compound  space group  case  functional  remark  surface energy γ [J/m^2]
WUC2(001) surface  Pnma, #62  film thickness 16.5 Å  r2SCAN  -  3.2
GaPtZr4(101) surface  P4/mcc, #124  film thickness 8.4 Å  AM05  doubtful: it includes the strain energy of another functional's geometry  1.9
Al2La8Ge(010) surface  C2/m, #12  film thickness 7.8 Å  LDA  doubtful: it includes the strain energy of another functional's geometry  0.9
BiVO3(100) surface  Pnma, #62  film thickness 11.2 Å  MS-B86bl  doubtful: it includes the strain energy of another functional's geometry  0.8
Ta4TiC5  Immm  (010) surface, 8.8 Å film  N12  doubtful: it includes the strain energy of another functional's geometry  1.8
LiBaP  P-6m2  (11-20) surface, 17.5 Å film  LAK  doubtful: it includes the strain energy of another functional's geometry  0.7
Zn2AgZr(110) surface  Fm-3m, #225  film thickness 11.3 Å  TM  doubtful: it includes the strain energy of another functional's geometry  1.7
Mn3Ir  Pm-3m  (111) surface, 4.1 Å film  rev-vdW-DF2  doubtful: it includes the strain energy of another functional's geometry  2.6